Simulation summary

With r²SCAN+SOC, we obtain for SrMoS3 in Pm-3m a density of states within about 0.2 eV of the Fermi level of 0.506 states/eV per atom.
Calculations on Ga5PtZr3 in P-62m with DFT (r2SCAN) yield a density of states within about 0.2 eV of the Fermi level of 0.535 states/eV per atom.
With DFT (PBEsol), we obtain for MoTa5 in Cmmm a density of states within about 0.2 eV of the Fermi level of 1.119 states/eV per atom.
Calculations on SrMgAl4 in P6/mmm (on the lattice of SrMgGa4) with hybrid DFT (HSE06) yield a density of states within about 0.2 eV of the Fermi level of 0.311 states/eV per atom.
With DFT (r2SCAN), we obtain for TlCsCl3 in Pm-3m a density of states within about 0.2 eV of the Fermi level of 0.193 states/eV per atom.
With r²SCAN+D3(BJ), we obtain for VTe2 in R3m (pressure: 0.5 GPa) a density of states within about 0.2 eV of the Fermi level of 0.255 states/eV per atom, a mean Fermi velocity of 1.922 10⁵ m/s, a spin polarisation near the Fermi level of 63.45 % and a largest spin moment on one atom of 1.190 μB.
Calculations on Ni4Co2Fe3Mn in Pmm2 with SCAN+rVV10 yield a density of states within about 0.2 eV of the Fermi level of 0.677 states/eV per atom, a spin polarisation near the Fermi level of -55.12 % and a largest spin moment on one atom of 3.482 μB.
With LDA+SOC, we obtain for PtCuF4 in Immm a density of states within about 0.2 eV of the Fermi level of 0.636 states/eV per atom, a largest spin moment on one atom of 0.289 μB and a largest orbital moment on one atom, in size of 0.042 μB.
With vdW-DF3-opt2, we obtain for V2TaSi6 in C222 (ε_biax = +1.5% in the (001) plane) a density of states within about 0.2 eV of the Fermi level of 0.476 states/eV per atom, an energy relative to the unstrained cell of 7.098 meV/atom and a mean in-plane stress, positive in tension of 5.544 GPa.
Calculations on PS2 in P-3m1 with r²SCAN+rVV10 yield a density of states within about 0.2 eV of the Fermi level of 0.348 states/eV per atom and a mean Fermi velocity of 6.141 10⁵ m/s.
Calculations on VTa3C4 in Pm-3m (+1.6% axial strain along [001] at fixed cross-section) with DFT (PBEsol) yield a density of states within about 0.2 eV of the Fermi level of 0.448 states/eV per atom, an energy relative to the unstrained cell of 4.748 meV/atom and a uniaxial stress, positive in tension of 9.972 GPa.
Calculations on Ge2PbC2 in C2/m with DFT (r2SCAN) (remark: doubtful: the k-mesh, or the interpolation on it, may be too coarse) yield a density of states within about 0.2 eV of the Fermi level of 0.301 states/eV per atom.
With DFT-LDA, we obtain for SnNi in C2/m a density of states within about 0.2 eV of the Fermi level of 0.344 states/eV per atom.
With DFT (PBEsol), we obtain for Au3AsS4 in I-42m a density of states within about 0.2 eV of the Fermi level of 0.371 states/eV per atom.
With DFT (r2SCAN), we obtain for Y8ON in C2 (+3% biaxial strain in the (010) plane) a density of states within about 0.2 eV of the Fermi level of 1.408 states/eV per atom, an energy relative to the unstrained cell of 8.736 meV/atom and a mean in-plane stress, positive in tension of 1.471 GPa.
With DFT (r2SCAN), we obtain for Bi2NiNb6 in P-62m (at the lattice parameters of Mn6NiBi2) a density of states within about 0.2 eV of the Fermi level of 0.805 states/eV per atom.
With vdW-DF, we obtain for Al3Cu2IrSc3 in P-62m a density of states within about 0.2 eV of the Fermi level of 0.926 states/eV per atom.
With DFT (r2SCAN), we obtain for YMg4La3 in P4/mmm (remark: doubtful) a density of states within about 0.2 eV of the Fermi level of 1.068 states/eV per atom.
With SCAN, we obtain for hcp Cu in P63/mmc (+4.5% biaxial strain parallel to (0001), zero out-of-plane strain) a density of states within about 0.2 eV of the Fermi level of 0.321 states/eV per atom and a mean Fermi velocity of 9.897 10⁵ m/s.
With DFT (PBEsol), we obtain for Fe2SmC2 in I4/mmm a density of states within about 0.2 eV of the Fermi level of 1.922 states/eV per atom, a spin polarisation near the Fermi level of 70.56 % and a largest spin moment on one atom of 5.494 μB.
Calculations on SnInCu2 in Cmmm with DFT-LDA yield a density of states within about 0.2 eV of the Fermi level of 0.339 states/eV per atom and a mean Fermi velocity of 10.58 10⁵ m/s.
Calculations on Ni5Fe2Cr in I4/mmm (ε_biax = -1% in the (001) plane) with SCAN+rVV10 yield a density of states within about 0.2 eV of the Fermi level of 0.851 states/eV per atom, a spin polarisation near the Fermi level of -1.40 % and a largest spin moment on one atom of 2.817 μB.
With OFR2, we obtain for PbCo2Mn in Fm-3m (at the lattice parameters of MnCo2Sn) a density of states within about 0.2 eV of the Fermi level of 0.348 states/eV per atom, a mean Fermi velocity of 5.542 10⁵ m/s, a spin polarisation near the Fermi level of 61.77 % and a largest spin moment on one atom of 3.253 μB.
With DFT (PBEsol), we obtain for Zn3Pt5 in R-3m (remark: doubtful) a density of states within about 0.2 eV of the Fermi level of 0.417 states/eV per atom.
With DFT-LDA, we obtain for HfSi in Cmmm a density of states within about 0.2 eV of the Fermi level of 0.474 states/eV per atom and a mean Fermi velocity of 4.935 10⁵ m/s.
With WC, we obtain for In2AgAu in P3m1 (pressure: 4 GPa) a density of states within about 0.2 eV of the Fermi level of 0.337 states/eV per atom.
With DFT-LDA, we obtain for HfTa2C in Cmmm a density of states within about 0.2 eV of the Fermi level of 0.503 states/eV per atom and a mean Fermi velocity of 3.871 10⁵ m/s.
With DFT (r2SCAN), we obtain for Ni3AgSb2Bi in Cm a density of states within about 0.2 eV of the Fermi level of 0.417 states/eV per atom.
With DFT (PBEsol), we obtain for SmScSi in I4/mmm (+2.4% biaxial strain in the (100) plane) a density of states within about 0.2 eV of the Fermi level of 3.897 states/eV per atom, a spin polarisation near the Fermi level of 90.44 %, a largest spin moment on one atom of 5.478 μB, an energy relative to the unstrained cell of 7.697 meV/atom and a mean in-plane stress, positive in tension of 2.500 GPa.
With MS1, we obtain for Al2Fe5Cr in I4/mmm (+2.4% axial strain in the [001] direction) a density of states within about 0.2 eV of the Fermi level of 0.473 states/eV per atom, a spin polarisation near the Fermi level of 74.10 % and a largest spin moment on one atom of 2.658 μB.
With PBEsol+SOC, we obtain for AlInMn2 in P4/mmm a density of states within about 0.2 eV of the Fermi level of 0.448 states/eV per atom and a largest orbital moment on one atom, in size of 0.022 μB.
Calculations on SbAlBP3 in Imm2 with BLYP yield a density of states within about 0.2 eV of the Fermi level of 0.194 states/eV per atom.